First-principles data

We ran GGA-PBEsol on a lone Zn adatom on the CH3-terminated Si(111) surface, one CH3 per top-layer Si atom (without surface reaction) (remark: the same calculation in r2SCAN+rVV10 missed its lab check) and found that its binding energy against the free atom (positive if bound) is 0.04 eV.